r2SCAN+rVV10 shifted to the HSE06 gap gives C₁₄H₈MnN₈ [C2/c, no. 15] a photon energy at which the direct absorption coefficient reaches 1 μm⁻¹ of 4.58 eV, a calculated absorption onset relative to the band gap of 1.40 eV, a photon energy at which the direct absorption coefficient reaches 10 μm⁻¹ of 4.98 eV, an α_dir(589 nm) of 0.00 per μm and a η_max of an ideal 0.5 μm thick solar cell (direct transitions only) of 0.3 %.
r2SCAN shifted to the HSE06 gap gives Zn₂TeO₅ [C2/c, no. 15] a photon energy at which the direct absorption coefficient reaches 1 μm⁻¹ of 3.74 eV, a calculated absorption onset relative to the band gap of 0.63 eV, a photon energy at which the direct absorption coefficient reaches 10 μm⁻¹ of 4.53 eV, an α_dir(589 nm) of 0.00 per μm and a η_max of an ideal 0.5 μm thick solar cell (direct transitions only) of 0.6 %.
r2SCAN+rVV10 shifted to the HSE06 gap gives C₈H₂₂Br₂Si₃ [C2/c, no. 15] a photon energy at which the direct absorption coefficient reaches 1 μm⁻¹ of 4.98 eV, a calculated absorption onset relative to the band gap of 0.07 eV, a photon energy at which the direct absorption coefficient reaches 10 μm⁻¹ of 5.14 eV, an α_dir(589 nm) of 0.00 per μm and a η_max of an ideal 0.5 μm thick solar cell (direct transitions only) of 0.0 %.
r2SCAN+rVV10 shifted to the HSE06 gap gives InPS₄ [P-42c, no. 112] a photon energy at which the direct absorption coefficient reaches 1 μm⁻¹ of 3.73 eV, a calculated absorption onset relative to the band gap of 0.47 eV, a photon energy at which the direct absorption coefficient reaches 10 μm⁻¹ of 4.41 eV, an α_dir(589 nm) of 0.00 per μm and a η_max of an ideal 0.5 μm thick solar cell (direct transitions only) of 0.5 %.
r2SCAN shifted to the HSE06 gap gives MgZr₄O₉ [C2/m, no. 12] a photon energy at which the direct absorption coefficient reaches 1 μm⁻¹ of 5.37 eV, a calculated absorption onset relative to the band gap of 0.06 eV, a photon energy at which the direct absorption coefficient reaches 10 μm⁻¹ of 6.03 eV, an α_dir(589 nm) of 0.00 per μm and a η_max of an ideal 0.5 μm thick solar cell (direct transitions only) of 0.0 %.
r2SCAN+U shifted to the HSE06 gap gives Cs₂NaNiF₆ [C2/m, no. 12] a photon energy at which the direct absorption coefficient reaches 1 μm⁻¹ of 4.04 eV, a calculated absorption onset relative to the band gap of 1.18 eV, a photon energy at which the direct absorption coefficient reaches 10 μm⁻¹ of 5.29 eV, an α_dir(589 nm) of 0.00 per μm and a η_max of an ideal 0.5 μm thick solar cell (direct transitions only) of 0.5 %.
r2SCAN shifted to the HSE06 gap gives ordered Rb₀.₅K₁.₅SO₄ [P-3m1, no. 164] a photon energy at which the direct absorption coefficient reaches 1 μm⁻¹ of 8.05 eV, a calculated absorption onset relative to the band gap of 1.85 eV, a photon energy at which the direct absorption coefficient reaches 10 μm⁻¹ of 8.69 eV, an α_dir(589 nm) of 0.00 per μm and a η_max of an ideal 0.5 μm thick solar cell (direct transitions only) of 0.0 %.
r2SCAN+rVV10 shifted to the HSE06 gap predicts that KSnBrF₂ [P2₁/m, no. 11] has a photon energy at which the direct absorption coefficient reaches 1 μm⁻¹ of 4.67 eV, a calculated absorption onset relative to the band gap of 0.13 eV, a photon energy at which the direct absorption coefficient reaches 10 μm⁻¹ of 4.83 eV, an α_dir(589 nm) of 0.00 per μm and a η_max of an ideal 0.5 μm thick solar cell (direct transitions only) of 0.0 %.
r2SCAN shifted to the HSE06 gap predicts that Pb₄MgTiNb₂O₁₂ [Pmm2, no. 25] has a photon energy at which the direct absorption coefficient reaches 1 μm⁻¹ of 4.08 eV, a calculated absorption onset relative to the band gap of 0.42 eV, a photon energy at which the direct absorption coefficient reaches 10 μm⁻¹ of 4.51 eV, an α_dir(589 nm) of 0.00 per μm and a η_max of an ideal 0.5 μm thick solar cell (direct transitions only) of 0.1 %.
r2SCAN+U+rVV10 shifted to the HSE06 gap predicts that SrMnSn2Br8 [P2/m] has a photon energy at which the direct absorption coefficient reaches 1 μm⁻¹ of 3.39 eV, a calculated absorption onset relative to the band gap of 0.18 eV, a photon energy at which the direct absorption coefficient reaches 10 μm⁻¹ of 3.81 eV, an α_dir(589 nm) of 0.00 per μm and a η_max of an ideal 0.5 μm thick solar cell (direct transitions only) of 1.7 %.
r2SCAN+U shifted to the HSE06 gap predicts that BeCr₂PaO₆ [P1, no. 1] has a photon energy at which the direct absorption coefficient reaches 1 μm⁻¹ of 2.88 eV, a calculated absorption onset relative to the band gap of 0.08 eV, a photon energy at which the direct absorption coefficient reaches 10 μm⁻¹ of 3.26 eV, an α_dir(589 nm) of 0.00 per μm and a η_max of an ideal 0.5 μm thick solar cell (direct transitions only) of 5.8 %.
r2SCAN shifted to the HSE06 gap gives ZnPt(CN)₄ [P4₂/mcm, no. 132] a photon energy at which the direct absorption coefficient reaches 1 μm⁻¹ of 5.58 eV, a calculated absorption onset relative to the band gap of 0.06 eV, a photon energy at which the direct absorption coefficient reaches 10 μm⁻¹ of 5.60 eV, an α_dir(589 nm) of 0.00 per μm and a η_max of an ideal 0.5 μm thick solar cell (direct transitions only) of 0.0 %.
r2SCAN+rVV10 shifted to the HSE06 gap predicts that C10H11ClO3 [Cc] has a photon energy at which the direct absorption coefficient reaches 1 μm⁻¹ of 5.09 eV, a calculated absorption onset relative to the band gap of 0.03 eV, a photon energy at which the direct absorption coefficient reaches 10 μm⁻¹ of 5.09 eV, an α_dir(589 nm) of 0.00 per μm and a η_max of an ideal 0.5 μm thick solar cell (direct transitions only) of 0.0 %.
r2SCAN+rVV10 shifted to the HSE06 gap gives RbAuThS₃ [Cmcm, no. 63] a photon energy at which the direct absorption coefficient reaches 1 μm⁻¹ of 3.26 eV, a calculated absorption onset relative to the band gap of 0.10 eV, a photon energy at which the direct absorption coefficient reaches 10 μm⁻¹ of 3.70 eV, an α_dir(589 nm) of 0.00 per μm and a η_max of an ideal 0.5 μm thick solar cell (direct transitions only) of 2.5 %.
r2SCAN+rVV10 shifted to the HSE06 gap predicts that ZnBeTe₂ [Pna2₁, no. 33] has a photon energy at which the direct absorption coefficient reaches 1 μm⁻¹ of 3.42 eV, a calculated absorption onset relative to the band gap of 0.66 eV, a photon energy at which the direct absorption coefficient reaches 10 μm⁻¹ of 3.86 eV, an α_dir(589 nm) of 0.00 per μm and a η_max of an ideal 0.5 μm thick solar cell (direct transitions only) of 1.5 %.
r2SCAN+U shifted to the HSE06 gap gives Mg₂TaVO₆ [P2₁/m, no. 11] a photon energy at which the direct absorption coefficient reaches 1 μm⁻¹ of 3.06 eV, a calculated absorption onset relative to the band gap of 0.18 eV, a photon energy at which the direct absorption coefficient reaches 10 μm⁻¹ of 4.14 eV, an α_dir(589 nm) of 0.00 per μm and a η_max of an ideal 0.5 μm thick solar cell (direct transitions only) of 2.5 %.
r2SCAN shifted to the HSE06 gap gives Rb₂CeTe₃O₁₂ [R-3m, no. 166] a photon energy at which the direct absorption coefficient reaches 1 μm⁻¹ of 3.73 eV, a calculated absorption onset relative to the band gap of 0.33 eV, a photon energy at which the direct absorption coefficient reaches 10 μm⁻¹ of 4.35 eV, an α_dir(589 nm) of 0.00 per μm and a η_max of an ideal 0.5 μm thick solar cell (direct transitions only) of 0.7 %.
r2SCAN+rVV10 shifted to the HSE06 gap predicts that C₁₈H₂₁N [P-1, no. 2] has a photon energy at which the direct absorption coefficient reaches 1 μm⁻¹ of 5.34 eV, a calculated absorption onset relative to the band gap of 0.05 eV, a photon energy at which the direct absorption coefficient reaches 10 μm⁻¹ of 5.35 eV, an α_dir(589 nm) of 0.00 per μm and a η_max of an ideal 0.5 μm thick solar cell (direct transitions only) of 0.0 %.
r2SCAN shifted to the HSE06 gap gives CsK(BF4)2 [R-3m] a photon energy at which the direct absorption coefficient reaches 1 μm⁻¹ of 11.04 eV, a calculated absorption onset relative to the band gap of 0.66 eV, a photon energy at which the direct absorption coefficient reaches 10 μm⁻¹ of 11.50 eV, an α_dir(589 nm) of 0.00 per μm and a η_max of an ideal 0.5 μm thick solar cell (direct transitions only) of 0.0 %.
r2SCAN+rVV10 shifted to the HSE06 gap gives C6H4Ag2N2O5 [P21/c] a photon energy at which the direct absorption coefficient reaches 1 μm⁻¹ of 2.98 eV, a calculated absorption onset relative to the band gap of 0.08 eV, a photon energy at which the direct absorption coefficient reaches 10 μm⁻¹ of 4.05 eV, an α_dir(589 nm) of 0.00 per μm and a η_max of an ideal 0.5 μm thick solar cell (direct transitions only) of 3.9 %.
r2SCAN shifted to the HSE06 gap predicts that RbPuO₄ [P2₁/c, no. 14] has a photon energy at which the direct absorption coefficient reaches 1 μm⁻¹ of 3.33 eV, a calculated absorption onset relative to the band gap of 0.13 eV, a photon energy at which the direct absorption coefficient reaches 10 μm⁻¹ of 3.52 eV, an α_dir(589 nm) of 0.00 per μm and a η_max of an ideal 0.5 μm thick solar cell (direct transitions only) of 2.1 %.
r2SCAN shifted to the HSE06 gap predicts that ZnBeSe₂ [Pmn2₁, no. 31] has a photon energy at which the direct absorption coefficient reaches 1 μm⁻¹ of 3.57 eV, a calculated absorption onset relative to the band gap of 0.20 eV, a photon energy at which the direct absorption coefficient reaches 10 μm⁻¹ of 4.36 eV, an α_dir(589 nm) of 0.00 per μm and a η_max of an ideal 0.5 μm thick solar cell (direct transitions only) of 1.1 %.
r2SCAN shifted to the HSE06 gap gives Ac₃CmZr₄O₁₄ [R-3m, no. 166] a photon energy at which the direct absorption coefficient reaches 1 μm⁻¹ of 5.61 eV, a calculated absorption onset relative to the band gap of 0.66 eV, a photon energy at which the direct absorption coefficient reaches 10 μm⁻¹ of 6.44 eV, an α_dir(589 nm) of 0.00 per μm and a η_max of an ideal 0.5 μm thick solar cell (direct transitions only) of 0.0 %.
r2SCAN+U shifted to the HSE06 gap predicts that Y₂NiF₈ [C2/m, no. 12] has a photon energy at which the direct absorption coefficient reaches 1 μm⁻¹ of 6.90 eV, a calculated absorption onset relative to the band gap of 0.57 eV, a photon energy at which the direct absorption coefficient reaches 10 μm⁻¹ of 8.66 eV, an α_dir(589 nm) of 0.00 per μm and a η_max of an ideal 0.5 μm thick solar cell (direct transitions only) of 0.0 %.
r2SCAN shifted to the HSE06 gap predicts that KLiTiF₆ [P312, no. 149] has a photon energy at which the direct absorption coefficient reaches 1 μm⁻¹ of 7.35 eV, a calculated absorption onset relative to the band gap of 0.03 eV, a photon energy at which the direct absorption coefficient reaches 10 μm⁻¹ of 7.44 eV, an α_dir(589 nm) of 0.00 per μm and a η_max of an ideal 0.5 μm thick solar cell (direct transitions only) of 0.0 %.
r2SCAN+U shifted to the HSE06 gap gives NaCr(SO4)2 [C2/m] a photon energy at which the direct absorption coefficient reaches 1 μm⁻¹ of 5.01 eV, a calculated absorption onset relative to the band gap of 0.11 eV, a photon energy at which the direct absorption coefficient reaches 10 μm⁻¹ of 5.65 eV, an α_dir(589 nm) of 0.00 per μm and a η_max of an ideal 0.5 μm thick solar cell (direct transitions only) of 0.0 %.
r2SCAN+rVV10 shifted to the HSE06 gap predicts that ordered NaSr₀.₅Ca₀.₅Cl₃ [R3, no. 146] has a photon energy at which the direct absorption coefficient reaches 1 μm⁻¹ of 6.93 eV, a calculated absorption onset relative to the band gap of 0.05 eV, a photon energy at which the direct absorption coefficient reaches 10 μm⁻¹ of 7.58 eV, an α_dir(589 nm) of 0.00 per μm and a η_max of an ideal 0.5 μm thick solar cell (direct transitions only) of 0.0 %.
r2SCAN+U shifted to the HSE06 gap gives Li₅NiOF₅ [P4/mmm, no. 123] a photon energy at which the direct absorption coefficient reaches 1 μm⁻¹ of 5.00 eV, a calculated absorption onset relative to the band gap of 0.39 eV, a photon energy at which the direct absorption coefficient reaches 10 μm⁻¹ of 5.28 eV, an α_dir(589 nm) of 0.00 per μm and a η_max of an ideal 0.5 μm thick solar cell (direct transitions only) of 0.0 %.
r2SCAN+rVV10 shifted to the HSE06 gap predicts that C₁₂H₂₆Br₂N₂O₂ [P-1, no. 2] has a photon energy at which the direct absorption coefficient reaches 1 μm⁻¹ of 6.47 eV, a calculated absorption onset relative to the band gap of 0.06 eV, a photon energy at which the direct absorption coefficient reaches 10 μm⁻¹ of 6.91 eV, an α_dir(589 nm) of 0.00 per μm and a η_max of an ideal 0.5 μm thick solar cell (direct transitions only) of 0.0 %.
r2SCAN+rVV10 shifted to the HSE06 gap gives TlInGa₂Br₈ [I-4m2, no. 119] a photon energy at which the direct absorption coefficient reaches 1 μm⁻¹ of 3.38 eV, a calculated absorption onset relative to the band gap of 0.00 eV, a photon energy at which the direct absorption coefficient reaches 10 μm⁻¹ of 3.51 eV, an α_dir(589 nm) of 0.00 per μm and a η_max of an ideal 0.5 μm thick solar cell (direct transitions only) of 1.8 %.
r2SCAN shifted to the HSE06 gap predicts that K₂Ga₂O(BO₃)₂ [P321, no. 150] has a photon energy at which the direct absorption coefficient reaches 1 μm⁻¹ of 6.05 eV, a calculated absorption onset relative to the band gap of 0.35 eV, a photon energy at which the direct absorption coefficient reaches 10 μm⁻¹ of 7.08 eV, an α_dir(589 nm) of 0.00 per μm and a η_max of an ideal 0.5 μm thick solar cell (direct transitions only) of 0.0 %.
r2SCAN shifted to the HSE06 gap predicts that Sr₄N₂HBr [R-3m, no. 166] has a photon energy at which the direct absorption coefficient reaches 1 μm⁻¹ of 2.94 eV, a calculated absorption onset relative to the band gap of 0.05 eV, a photon energy at which the direct absorption coefficient reaches 10 μm⁻¹ of 3.30 eV, an α_dir(589 nm) of 0.00 per μm and a η_max of an ideal 0.5 μm thick solar cell (direct transitions only) of 5.3 %.